LAK on r2SCAN geometries run on am-InGaZnO4, Ga atom (bonded to 4 O; 2.41 Å from the defect) at interstitial H (charge -1; as a hydroxyl; nearest metals Ga at 2.3 Å, In at 2.4 Å, Ga at 2.4 Å, Ga at 2.6 Å and In at 3.0 Å) (remark: such values missed their lab check; a learned potential made the glass; metals trap two of the electrons, and in HSE06 such forms are almost never as stable as charge +1; includes a lasting rearrangement of the glass) finished: quadrupole coupling C_Q of ⁷¹Ga = 18.7 MHz